Calculated properties

Pb at the Al position (Pb$_{Al}$) (next to 6 Al and 6 Ga) in ordered Ga$_{0.4}$Al$_{0.6}$ (#166) (1 in 21) was studied in PET-OMat-S (machine-learned potential), where its energy of substitution equals 0.85 eV.

Within DFT (PBEsol), W at the Ta position (W$_{Ta}$) in HfTa$_{2}$Nb$_{2}$C$_{5}$ (#166) (1 in 8) is found to have an energy of substitution of 1.66 eV.

Within hybrid DFT (HSE06), Bi substituting for Te (site 1 of 6) in HgZn2Te3 (Cm) (1 in 18) (remark: doubtful: it includes the strain energy of another functional's geometry) is found to have an energy of substitution of 1.89 eV.

P substituting for S (site 1 of 3) in Ga4TeS3 (Cm) (1 in 12) was studied in PBEsol+D3(BJ) (remark: doubtful: it includes the strain energy of another functional's geometry), where its energy of substitution equals 1.68 eV.

Na at the Hf position (Na$_{Hf}$) in hafnon (hafnium silicate) (1 in 6) was studied in hybrid DFT (HSE06) (remark: doubtful: it includes the strain energy of another functional's geometry), where its energy of substitution equals 14.74 eV.

Within SevenNet-0 (machine-learned potential), Co at the Ni position (Co$_{Ni}$) in PtPd$_{4}$Ni$_{4}$ (#139) (1 in 12) is found to have an energy of substitution of 0.10 eV.

Within DFT (PBEsol), Al at the Zn position (Al$_{Zn}$) (site 1 of 2) in willemite-type zinc germanate (1 in 12) (remark: doubtful) is found to have an energy of substitution of -2.52 eV.

Within DFT (r2SCAN), W substituting for Ta in Ta3Sn (Pm-3n) (1 in 24) is found to have an energy of substitution of 0.32 eV.